formula  space group  functional  remark  result
BaCaTi2O6  #146  LDA+U  doubtful  effective mass of electrons 3.78 mₑ
Cs4BeAs2  #166  BEEF-vdW  -  harmonic average of the effective mass of holes over crystal directions 1.372 mₑ